First-principles data

amorphous SiO2 with 4.1 OH per 100 Å² of surface, tetrakis(dimethylamido)hafnium adsorbed on a full inhibitor layer of butyl(dimethylamino)dimethylsilane (bound by SiMe2(nBu)(NMe2) + H* → SiC6H15* + C2H7N; 2.1 per nm²), 1.45 nm² surface unit cell by optB88-vdW//r²SCAN+rVV10 (remark: not checked against measurements; one patch of a glass that a learned potential made; the slab has a lower form) → adsorption energy of the intact molecule, negative when bound -1.17 eV
bare Ru(0001), pentakis(dimethylamido)tantalum adsorbed on a full inhibitor layer of aniline (bound by aniline → C6H6N* + ½ H2; 1.9 per nm²), 1.57 nm² cell by rev-vdW-DF2//r²SCAN+rVV10 (remark: not checked against measurements) → adsorption energy of the intact molecule, negative when bound -0.91 eV
NH2/NH-terminated amorphous Si3N4 (4.3 NH2/nm², 4.3 NH/nm²), (2,4-dimethylpentadienyl)(ethylcyclopentadienyl)ruthenium adsorbed on a full inhibitor layer of acetic acid (bound by AcOH + NH2* → C2H3O2* + NH3; 4.3 per nm²), 1.16 nm² surface unit cell by optB88-vdW//r²SCAN+rVV10 (remark: not checked against measurements; one patch of a glass that a learned potential made; the slab has a lower form) → adsorption energy of the intact molecule, negative when bound -1.20 eV
amorphous HfO2 with 6.7 OH per 100 Å² of surface, acetylacetone (enol) adsorbed, 1.19 nm² surface unit cell by HSE06-D3(BJ)//r²SCAN+rVV10 (remark: not checked against measurements; one patch of a glass that a learned potential made) → adsorption energy of the intact molecule, negative when bound -1.46 eV
bare Cu(111), tetrakis(ethylmethylamido)hafnium adsorbed on a full inhibitor layer of 3-hexyne (bound by hexyne → C6H9* + ½ H2; 2.7 per nm²), 1.48 nm² cell by optB88-vdW//r²SCAN+rVV10 (remark: not checked against measurements) → adsorption energy of the intact molecule, negative when bound -1.03 eV
hydroxylated monoclinic ZrO2(-111), with 4.5 bridging OH per nm², carrying the product of O-H* + Ru(tmm)(CO)3 → O-Ru(CO)3(tmm·H)*, H2 adsorbed, 1.33 nm² surface unit cell by HSE06-D3(BJ)//r²SCAN+rVV10 (remark: not checked against measurements) → adsorption energy of the intact molecule, negative when bound -0.15 eV
bare W(110), HfCl4 adsorbed on a full inhibitor layer of butanal (bound by butanal → C4H7O* + ½ H2; 4.0 per nm²), less one molecule per cell,, 1.48 nm² cell by optB88-vdW//r²SCAN+rVV10 (remark: not checked against measurements) → adsorption energy of the intact molecule, negative when bound -2.07 eV
bare TiN(100), tricarbonyl(trimethylenemethane)ruthenium adsorbed on a full inhibitor layer of thiophene (bound by thiophene → C4H3S* + ½ H2; 3.9 per nm²), less one molecule per cell,, 1.78 nm² cell by r²SCAN+rVV10 (remark: not checked against measurements) → adsorption energy of the intact molecule, negative when bound -1.24 eV
amorphous Al2O3 with 7.2 OH per 100 Å² of surface, bis(tert-butylimido)bis(dimethylamido)molybdenum adsorbed on a full inhibitor layer of acetylacetone (enol) (bound by Hacac + OH* → C5H7O2* + H2O; 3.6 per nm²), less one molecule per cell,, 1.11 nm² surface unit cell by rev-vdW-DF2//r²SCAN+rVV10 (remark: not checked against measurements; crowded by its periodic images; one patch of a glass that a learned potential made; the slab has a lower form) → adsorption energy of the intact molecule, negative when bound -0.92 eV
Cu2O(100) slab with 5.6 bridge-bonded OH per nm² (native Cu oxide model), HfCl4 adsorbed on a full inhibitor layer of butanethiol (bound by BuSH + OH* → C4H9S* + H2O; 5.6 per nm²), 1.43 nm² surface unit cell by HSE06-D3(BJ)//r²SCAN+rVV10 (remark: not checked against measurements) → adsorption energy of the intact molecule, negative when bound -0.39 eV
amorphous Ta2O5 with 4.7 OH per nm², tetrakis(dimethylamido)hafnium adsorbed on a full inhibitor layer of trimethoxy(propyl)silane (bound by Si(nPr)(OMe)3 + H* → SiC5H13O2* + CH4O; 1.6 per nm²), 1.27 nm² cell by r²SCAN+rVV10 (remark: not checked against measurements; one patch of a glass that a learned potential made; the slab has a lower form) → adsorption energy of the intact molecule, negative when bound -0.90 eV
Mo (110), bare, MoCl5 adsorbed on a full inhibitor layer of pivalic acid (bound by tBuCOOH → C5H9O* + O* + ½ H2; 2.6 per nm²), 1.54 nm² surface unit cell by rev-vdW-DF2//r²SCAN+rVV10 (remark: not checked against measurements; it binds more strongly between the inhibitors; the adsorbed precursor is ionized, so this holds only at about one per cell) → adsorption energy of the intact molecule, negative when bound -0.81 eV